Within PET-OMat-S (machine-learned potential), Ti3InN in Pm-3m is found to have a volume per atom of 15 A^3/atom.